compound & space group & functional & remark & enthalpy of formation [eV atom⁻¹] \\
\hline
Ti4NiCu & P4/mmm & DFT-r2SCAN & - & -0.21 \\
HfIn$_{5}$ & #65 & DFT-r2SCAN & - & -0.02 \\
Ca$_{3}$LaO$_{9}$Y$_{3}$ & #146 & DFT-PBEsol & - & -3.27 \\
PtRu$_{2}$ & #139 & DFT-HSE06 & doubtful: it includes the strain energy of another functional's geometry & -0.01 \\
ZrRuZn2 & P4/mmm & DFT-HSE06 & doubtful: it includes the strain energy of another functional's geometry & -0.30 \\
Rb2AuBr & Fm-3m & vdW-DF3-opt2 & - & -1.12 \\
Rb2NaLiSe2 & P-4m2 & DFT (LDA) & doubtful: it includes the strain energy of another functional's geometry & -1.17 \\
Au4S4IBr3 & P1 & PET-MAD-S 1.6+D3(BJ) (machine-learned potential) & - & -0.24 \\
O$_{4}$ScY & #8 & SOGGA & doubtful: it includes the strain energy of another functional's geometry & -2.97 \\
AlISe & #12 & MS2 & doubtful: it includes the strain energy of another functional's geometry & -0.90 \\
ScAuO2 & R-3m & SCAN & - & -2.49 \\
CsLi2Sb & Pmmn & r2SCAN+D3(BJ) & - & -0.71 \\